Computed values

According to hybrid DFT (HSE06), Cu1 Ir1 Nb2 Ti2 [P4/mmm] (on the lattice of Zr2Ti2IrCu) has a N(E) within ~0.2 eV of EF of 0.767 states/eV per atom.
At the DFT (PBEsol) level, MgNi4Ga3 [R-3m] shows a N(E) within ~0.2 eV of EF of 0.462 states/eV per atom.
At the PBEsol+SOC level, Au1 Cr3 [Pm-3n] shows a N(E) within ~0.2 eV of EF of 1.161 states/eV per atom.
According to GAM, MgPd5Al2 [I4/mmm] has a N(E) within ~0.2 eV of EF of 0.364 states/eV per atom.